r2SCAN+rVV10 predicts that Cu$_2$CdSiSe$_4$ (space group I$\bar{4}$2m) has an A({001})/A$_{total}$ from the Wulff construction of 21.9 %.
r2SCAN predicts that Sc$_3$Sb$_2$S (space group Immm) (face: (0 0 1)) has an A({001})/A$_{total}$ from the Wulff construction of 0.0 %.
r2SCAN gives chalcopyrite CdSnSb$_2$ (face: (0 0 1)) an A({001})/A$_{total}$ from the Wulff construction of 0.0 %.
r2SCAN gives Zr$_2$N (space group P4$_2$/mnm) an A({001})/A$_{total}$ from the Wulff construction of 1.6 %.
r2SCAN+rVV10 gives PbTe$_2$ (space group I4/mcm) an A({001})/A$_{total}$ from the Wulff construction of 0.5 %.